- Sc7Ge2Te2 (space group Imm2, #44), -0.75% uniaxial strain along [001]: GGA-PBEsol volume 22 Å^3/atom
- PbCd2STe2 (space group Imm2, #44), +1% biaxial strain in the (001) plane: GGA-PBEsol volume 34 Å^3/atom
- Ta3VCo2 (space group Fmm2, #42), +1.5% uniaxial strain along [001]: optB88-vdW N(E) within ~0.2 eV of EF 0.921 states/eV per atom
- C26H16S2 (space group P2/c, #13): RS-DDH calculated band gap Eg 4.0 eV
- C6H16ClIN2Zn (space group C2/c, #15), at 2 GPa: LDA+U calculated band gap Eg 4.6 eV
- α-As2Te3 (space group C2/m), -2.4% biaxial strain in the (100) plane, other dimensions held: rev-vdW-DF2 E(ε) − E(0) 10.96 meV atom⁻¹, average in-plane normal stress (+ tensile, − compressive) -2.670 GPa
- Co5Al4Ge (space group P4/mmm, #123): HISS calculated band gap Eg 0.0 eV
- As2InSe4Cl (space group C2/m, #12): r²SCAN ΔHf -0.3 eV/atom
- Ac2SeTeBr2 (space group P-3m1, #164): GGA-PBEsol lowest Γ-point phonon frequency excluding acoustic modes (imaginary reported as negative) 46.12 cm-1
- Mn3NbHg8 (space group P3m1, #156), at 10 GPa: GGA-PBEsol unit-cell edge length a 5.491 angstrom, lattice constant c 8.645 angstrom, crystallographic density Dx 13.70 g/cc, mean NN distance 2.712 angstrom, average distance from the Hg site to its first coordination shell 2.915 angstrom
- Ac2O3 (space group P-3m1, #164), -2% biaxial strain in the (0001) plane: OFR2 calculated band gap Eg 3.6 eV
- YC (space group Cmcm, #63): GGA-PBEsol ΔHf -0.1 eV/atom